Computed values

According to r²SCAN+rVV10, the (100) face of triclinic SnSb3S3Br5 (P1, No. 1) has an E_surf of 0.21 J/m².